formula & case & method & remark & result \\
\hline
bare Ir(111) & Cl atom (bonded to Mo, and to Ir of the surface; Cl-Mo 2.57 Å, Cl-surface Ir 2.39 Å; one of 2 alike) of intact adsorbed MoCl5, coverage 0.98 per nm² & RPBE ΔSCF on r2SCAN+rVV10 geometries & not checked against measurements; may be in another magnetic state & Cl 2p3/2 core-electron binding energy shift (ΔCEBE) relative to Cl bound to H in an isolated HCl molecule once the adsorbate-free substrate's work function is added -4.06 eV \\
clean Co(0001) surface & Cl atom (bonded to 3 Co of the surface; one of 2 alike) of reacted Si(nPr)Cl3 (split into C3H7ClSi (on Co) and 2 × Cl (on Co)), surface concentration Γ = 1.19 nm⁻² & r2SCAN ΔSCF on r2SCAN+rVV10 geometries & not checked against measurements; other products may be lower & core-level Cl 2p3/2 binding-energy shift (relative to Cl bonded to Si in gaseous Si(nPr)Cl3, after adding the adsorbate-free surface's work function) -2.43 eV; initial-state part of the Cl 2p3/2 shift (relative to Cl bonded to Si in gaseous Si(nPr)Cl3, after adding the adsorbate-free surface's work function) 0.72 eV; final-state (screening) part of the Cl 2p3/2 shift (relative to Cl bonded to Si in gaseous Si(nPr)Cl3, after adding the adsorbate-free surface's work function) -3.15 eV \\
clean monoclinic ZrO2(-111) slab & Cl atom (in Cl2Hf; bonded to Hf) of the adsorbed product of the step HfCl3* → HfCl2* + Cl* (earlier: HfCl4 dissociates at its bond to Cl), surface concentration Γ = 0.75 nm⁻² & r2SCAN ΔSCF on r2SCAN+rVV10 geometries & not checked against measurements; the product may have lower forms & Cl 2p3/2 binding energy shift relative to Cl bonded to Hf in gas-phase HfCl4 -2.13 eV; initial-state part of BE(Cl 2p3/2) − BE(2p3/2 of Hf-bonded Cl in HfCl4 gas) -1.09 eV; final-state effect on the Cl 2p3/2 core-electron binding energy shift from Cl bonded to Hf in gaseous HfCl4 -1.04 eV \\
SiO2(101) (α-cristobalite, single SiOH: 4.9 nm⁻²) & Cl atom (bonded to Si; accepting an H bond from O; one of 2 alike) of intact adsorbed SiCl2, surface concentration Γ = 0.61 nm⁻² & r2SCAN ΔSCF on r2SCAN+rVV10 geometries & not checked against measurements; at best metastable, as a reacted form is lower & Cl 2p3/2 binding energy shift relative to Cl bonded to Si in gas-phase SiCl2 -1.42 eV; initial-state part of BE(Cl 2p3/2) − BE(2p3/2 of Si-bonded Cl in SiCl2 gas) -0.64 eV; final-state effect on the Cl 2p3/2 core-electron binding energy shift from Cl bonded to Si in gaseous SiCl2 -0.78 eV \\
clean RuAl(110) surface & Cl atom (bonded to Si, and to Ru of the surface; one of 4 alike) of intact adsorbed Si2Cl6, surface concentration Γ = 1.00 nm⁻² & r2SCAN ΔSCF on r2SCAN+rVV10 geometries & not checked against measurements; at best metastable, as a reacted form is lower & Cl 2p3/2 core-electron binding energy shift (ΔCEBE) relative to Cl bound to Si in an isolated Si2Cl6 molecule once the adsorbate-free substrate's work function is added -1.11 eV; initial-state contribution to the Cl 2p3/2 core-level shift relative to Cl bonded to Si in gas-phase Si2Cl6, with the work function of the adsorbate-free surface added 1.39 eV; Cl 2p3/2 core-level shift minus its initial-state part, both relative to Cl bonded to Si in gas-phase Si2Cl6 and with the adsorbate-free surface work function added -2.50 eV \\
clean W(110) surface & Cl atom (in Cl3MoO; bonded to Mo, and to 2 W of the surface) of the adsorbed product of the step MoOCl4 → MoOCl3* + Cl*, surface concentration Γ = 0.88 nm⁻² & PBEsol ΔSCF on r2SCAN+rVV10 geometries & not checked against measurements; not fully relaxed in its magnetic state; the product may have lower forms & Cl 2p3/2 core-electron binding energy shift (ΔCEBE) relative to Cl bound to Mo in an isolated MoOCl4 molecule once the adsorbate-free substrate's work function is added -1.65 eV \\
clean Ru(0001) surface & Cl atom (bonded to 3 Ru of the surface) of reacted SiCl4 (split into Cl3Si (on Ru) and Cl (on Ru)), surface concentration Γ = 0.99 nm⁻² & RPBE ΔSCF on r2SCAN+rVV10 geometries & not checked against measurements; other products may be lower & Cl 2p3/2 core-electron binding energy shift (ΔCEBE) relative to Cl bound to Si in an isolated SiCl4 molecule once the adsorbate-free substrate's work function is added -2.86 eV \\
(10-10)-oriented GaN whose outermost Ga atoms each carry one NH2 and whose outermost N atoms each carry one H & Cl atom (in Cl3Hf; bonded to Hf; accepting an H bond from N; one of 3 alike) of the adsorbed product of the step N-H* + HfCl4 → N-HfCl3* + HCl, surface concentration Γ = 1.01 nm⁻² & r2SCAN ΔSCF on r2SCAN+rVV10 geometries & not checked against measurements; the product may have lower forms & Cl 2p3/2 binding energy shift relative to Cl bonded to Hf in gas-phase HfCl4 -3.39 eV; initial-state part of BE(Cl 2p3/2) − BE(2p3/2 of Hf-bonded Cl in HfCl4 gas) -2.15 eV; final-state effect on the Cl 2p3/2 core-electron binding energy shift from Cl bonded to Hf in gaseous HfCl4 -1.24 eV \\
O-covered Mo(110) (0.50 ML, threefold sites, 2×1) & Cl atom (bonded to Hf, and to Mo of the surface) of intact adsorbed HfCl4, surface concentration Γ = 0.89 nm⁻² & RPBE ΔSCF on r2SCAN+rVV10 geometries & not checked against measurements; at best metastable, as a reacted form is lower & Cl 2p3/2 core-electron binding energy shift (ΔCEBE) relative to Cl bound to Hf in an isolated HfCl4 molecule once the adsorbate-free substrate's work function is added -2.15 eV \\
H-terminated Si(100)-(2×1) (one H per dimer atom) & Cl atom (bonded to Si of the surface) of reacted ClF3 (split into Cl (on Si) and 3 × F (on Si)), surface concentration Γ = 0.85 nm⁻² & r2SCAN ΔSCF on r2SCAN+rVV10 geometries & not checked against measurements; other products may be lower & Cl 2p3/2 binding energy shift relative to Cl bonded to 3 F in gas-phase ClF3 -8.96 eV; Cl 2p3/2 binding-energy shift excluding final-state relaxation, relative to Cl coordinated to 3 F in gaseous ClF3 -6.42 eV; electronic relaxation part of the chlorine 2p3/2 XPS shift, referenced to Cl attached to 3 F in ClF3 vapour -2.54 eV \\
hydroxylated (-111) surface of monoclinic HfO2 with 2.3 terminal and 2.3 bridging OH groups per nm² & Cl atom (in C3H7Cl2Si; bonded to Si, and to Hf of the surface) of reacted Si(nPr)Cl3 (split into C3H7Cl2Si (on Hf and O) and Cl (on Hf)), surface concentration Γ = 0.76 nm⁻² & HSE06 ΔSCF on r2SCAN+rVV10 geometries & not checked against measurements; other products may be lower & core-level Cl 2p3/2 binding-energy shift (relative to Cl bonded to Si in gaseous Si(nPr)Cl3) -1.11 eV \\
TiSi2(001) (Strukturbericht C54, clean surface) & Cl atom (bonded to 2 Ti of the surface) of reacted HCl (split into Cl (on Ti) and H (on Si and Ti)), surface concentration Γ = 0.64 nm⁻² & r2SCAN ΔSCF on r2SCAN+rVV10 geometries & not checked against measurements; the thin slab distorts; the surface is metastable, as it has a lower form; includes a rearrangement of the slab; other products may be lower & Cl 2p3/2 core-electron binding energy shift (ΔCEBE) relative to Cl bound to H in an isolated HCl molecule once the adsorbate-free substrate's work function is added -4.88 eV; initial-state contribution to the Cl 2p3/2 core-level shift relative to Cl bonded to H in gas-phase HCl, with the work function of the adsorbate-free surface added -0.86 eV; Cl 2p3/2 core-level shift minus its initial-state part, both relative to Cl bonded to H in gas-phase HCl and with the adsorbate-free surface work function added -4.02 eV \\